compound  symmetry  theory  result
Pa₂BrCl₈  C2/m  r2SCAN+rVV10  site moments (Pa) 0.43 μB
SrIrO₃  C2/c  r²SCAN  site moments (Ir) 0.47 μB
SrNiPdO₄  Imma  r2SCAN+U  site moments (Ni) 1.69 μB
RuIr₃Cu₂B₃  Amm2  r²SCAN  site moments (Ru) 0.09 μB